At the HSE06 on r2SCAN geometries level, an O atom (neighbours Ga at 1.83 Å (which has 4 O), Ga at 1.85 Å (4 O), Zn at 1.99 Å (5 O); 2.86 Å from the defect) at an O vacancy holding one H (charge +1; as H on metal; the missing O was bonded to 1 In, 2 Ga and 1 Zn; nearest metals Zn at 1.9 Å, In at 2.0 Å, Ga at 2.4 Å, Ga at 2.9 Å and Ga at 3.2 Å) in a-In–Ga–Zn–O with cation ratio In:Ga:Zn = 1:2:1 (remark: such values missed their lab check; a learned potential made the glass; includes a lasting rearrangement of the glass) shows a ¹⁷O C_Q of 5.81 MHz and an asymmetry parameter η of the electric field gradient tensor of 0.25.
According to LAK on r2SCAN geometries, a Zn atom (bonded to 4 O; 3.69 Å from the defect) at an O vacancy holding one H (charge -1; as H on metal; the missing O was bonded to 1 In, 1 Ga and 2 Zn; nearest metals In at 1.8 Å, Zn at 2.0 Å, Zn at 2.3 Å, Ga at 2.7 Å and Ga at 3.5 Å) in a-In–Ga–Zn–O with cation ratio In:Ga:Zn = 2:1:1 (remark: such values missed their lab check; a learned potential made the glass; it may ionize in a larger cell; metals trap two of the electrons, and in HSE06 such forms are almost never as stable as charge +1) has a zinc-67 quadrupolar coupling C_Q of 17.7 MHz.
At the PBEsol level, C54 TiSi2 with Ru substituted on Ti sites at the (011) twin boundary (Γ = 1/1.13 atoms/nm², orthorhombic axes labelled so that a < b < c) (remark: not checked against measurements) shows a change in Griffith work of interfacial separation per solute atom (Rice-Wang, negative if embrittling), solute at the energetically preferred site on either fracture surface of -0.80 eV.
At the transition-state theory on optB88-vdW//r2SCAN+rVV10 (no better than guessing on published processes) level, the initial uptake of tricarbonyl(trimethylenemethane)ruthenium after the inhibitor pyridine (100 Pa; a layer with a one-molecule gap in each cell wherever it stays) on bare TiN(100) versus amorphous SiO2 with 4.1 OH per nm² (precursor at 10 Pa) (remark: r2SCAN+rVV10 missed its lab check on sticking probabilities; first steps on ideal surfaces, not a film's selectivity; one patch of a glass that a learned potential made; the reference surface relaxed to a lower form; the slab has a lower form; this approach missed its lab check on selectivity; uptake on TiN(100) may be too low) shows a base-10 logarithm of the TiN(100)-to-SiO2 uptake rate ratio at 150 °C of -16.4.
At the DLPNO-CCSD(T)/CBS//B3LYP-D4 plus ωB97M-V/SMD solvation with no outer waters and a literature proton hydration energy level, the proton dissociation step [AuCl(H2O)3]^2+ <=> [AuCl(OH)(H2O)2]^+ + H^+ in water (remark: the same calculation in ωB97M-V/SMD missed its lab check; the method's mean absolute error on like measurements is 4.4 log units) shows an acid ionization constant (pK_a) at 25 °C of -15.3.
According to LAK on r2SCAN geometries, an In atom (bonded to 6 O; 3.05 Å from the defect) at interstitial H (charge -1; as H on metal; nearest metals Ga at 1.6 Å, Zn at 2.1 Å, In at 3.1 Å, Zn at 3.2 Å and In at 3.3 Å) in a-In–Ga–Zn–O with cation ratio In:Ga:Zn = 3:1:2 (remark: such values missed their lab check, which had only other elements; a learned potential made the glass; usually not the lowest form at this charge; includes a lasting rearrangement of the glass) has a ¹¹⁵In nuclear quadrupole coupling constant (C_Q) of 265 MHz.
According to B2GP-PLYP-D3(BJ)//ωB97X-D3(BJ), the gas-phase dissociative electron attachment e⁻ + CuCl(NCMe) → Cu(NCMe) + Cl⁻ (NCMe: acetonitrile) (remark: not checked against measurements) has a thermochemical threshold at 0 K of 1.63 eV.
According to rev-vdW-DF2, the band of the bend of SiH bonded to three Si (4 modes per cell) at the reacting site after the step Si-H* + Si(nPr)Cl3 → Si-Si(nPr)Cl2* + HCl on Si(100)-(2×1), with one H on each dimer atom (1.2 nm² cell) (remark: not checked against measurements; the product may have lower forms) has an integrated IR absorption intensity per cell, polarised along the surface normal of 0.2 km/mol.
According to transition-state theory on rev-vdW-DF2//r2SCAN+rVV10, the reaction N-H* + HfCp(OMe)3 → N-Hf(C5H5)(OMe)2* + MeOH (HfCp(OMe)3 = (cyclopentadienyl)trimethoxohafnium) at a full inhibitor layer of acetic acid (bound by AcOH + NH2* → C2H3O2* + NH3; 4.3 per nm²) on amorphous Si3N4 with 4.3 NH2 and 4.3 NH per 100 Å² of surface (1.16 nm² slab cell, gas phase at 10 Pa) (remark: not checked against measurements; its edge-sharing tetrahedra may be unusually reactive; one patch of a glass that a learned potential made; the slab has a lower form; with estimated vibrations) has an Arrhenius activation energy of the reaction from the adsorbed state at 250 °C of 1.51 eV, a log10 of the rate constant from the adsorbed state in s⁻¹ at 250 °C of -1.4, a log10 of the rate constant of the reverse reaction in s⁻¹ at 250 °C of 10.2 and a log10 of the reactive uptake coefficient at 250 °C of -20.1.
According to ωB97X-D3(BJ), gaseous Ta(NtBu)H2⁻ (triplet, anion of: (tert-butylimido)dihydridotantalum) (remark: a ground state's spin is unsure) has a ZPE correction of 3.667 eV.
At the r2SCAN level, an O atom (bonded to 3 Ga; to 4 Ga without the defect; 2.40 Å from the defect) at interstitial H (charge -1; as H on metal; nearest metals Ga at 1.6 Å, Ga at 2.2 Å, Ga at 2.5 Å, Ga at 2.6 Å and Ga at 3.2 Å) in Ga2O3 in the amorphous phase (remark: not checked against measurements; a learned potential made the glass; usually not the lowest form at this charge; includes a lasting rearrangement of the glass; without the cell's charged background, about 0.2 eV higher per unit of positive charge; with the core hole its sign may differ) shows an initial-state chemical shift of the O 1s binding energy from its mean in the defect-free film of -0.02 eV and an initial-state chemical shift of the O 1s XPS binding energy from the same atom's defect-free value of -0.10 eV.
At the r2SCAN+rVV10 level, a wurtzite-phase GaN(0001) layer between two iridium (111) contacts held at the same potential (8 cation layers thick, fcc Ir strained to match the film, abrupt interfaces, single domain, layers numbered along the polarization direction) (remark: not checked against measurements) shows an out-of-plane component of the cation–anion relative polar displacement for cation layer 7 of 0.64 Å and an out-of-plane component of the cation–anion relative polar displacement for cation layer 8 of 0.70 Å.